First-principles data

bixbyite In2O3 in Ia-3, vanadium atom occupying an In lattice site, charge +1, spin 1/2, on the In site with 6 O at a mean 2.19 Å, about C2 symmetry, nucleus: In with 6 O at 2.17 to 2.27 Å, 3.78 Å from the atom with the most spin, mean of 2 alike / HSE06 / NQCC of ¹¹⁵In: 162 MHz / asymmetry of the EFG tensor: 0.48 / site spin magnetisation (Voronoi-cell integration): 0.000 electrons